Calculated properties

According to r2SCAN ΔSCF, an O atom (neighbours Ga at 1.88 Å (which has 4 O), Ga at 1.88 Å (5 O), In at 2.07 Å (5 O); 3.93 Å from the defect) at an O vacancy (charge 0; the missing O was bonded to 2 In, 1 Ga and 1 Zn; nearest metals Zn at 1.5 Å, In at 1.9 Å, Ga at 2.1 Å, In at 3.0 Å and Ga at 3.6 Å) in amorphous InGaZnO4 quenched at 3 K/ps (remark: not checked against measurements; a learned potential made the glass; includes a lasting rearrangement of the glass) has a ΔBE(O 1s) relative to the O mean in the defect-free film of 0.23 eV.